crystal	space group	system	method	result
YHfNi	P4/nmm	(101) surface, 14.6 Å film	r2SCAN meta-GGA	surface energy 1.68 J/m²
CaScCu$_2$Ga$_2$	P-3m1	-	r2SCAN meta-GGA	lattice constant a 4.304 Å; lattice constant c 6.907 Å; density 5.269 g/cm³; mean distance to the nearest neighbour 2.665 Å; shortest distance between two atoms 2.486 Å
Cu$_4$MnSi$_2$S$_7$	P1	-	r2SCAN+rVV10	calculated widest gap near the Fermi level 1.301 eV; calculated gap between filled and empty levels 1.301 eV
Ir$_4$Ni$_4$Pd	I4/mmm	-	r2SCAN meta-GGA	density of states within about 0.4 eV of the Fermi level 1.071 states/eV per atom; spin polarisation near the Fermi level -16.81 %; largest spin moment on one atom 0.795 μB; energy of mixing from Ir4Ni5 and Ir4Pd5 in the I4/mmm structure 12.30 meV/atom
congolite (Fe$_3$B$_7$O$_{13}$Cl)	-	neutral Vac$_{\mathrm{B}}$ defect (site 3 of 3), 48-atom supercell, referenced to the pure elements	DFT (PBEsol)	formation energy 4.78 eV
HoH$_3$O$_3$(0001) slab	P6$_3$/m	film 3.5 angstroms in thickness	PBEsol+SOC	surface energy 0.33 J/m²
Cu$_2$Sn$_2$As$_3$Sb	C2	-	r2SCAN meta-GGA	formation energy -0.02 eV per atom
CoNiSi(110) slab	Pnma	film 7.3 angstroms in thickness	HSE03	calculated band gap 0.00 eV
AcOH	R-3m	(10-10) surface, 7.2 Å film	r2SCAN meta-GGA	electron affinity 1.61 eV
GeS$_2$(100) slab	Fdd2	film 6.4 angstroms in thickness	HSE06 hybrid DFT	surface energy 0.40 J/m²
Pd	Fm-3m	Sb$_{\mathrm{Pd}}$ defect, 1/27 substitution	DFT-LDA	substitution energy -2.06 eV
LiCu2AgO4	Pmm2	-	DFT (PBEsol)	density of states within about 0.4 eV of the Fermi level 0.422 states/eV per atom; highest zone-centre vibration of the computed cell 568.5 cm⁻¹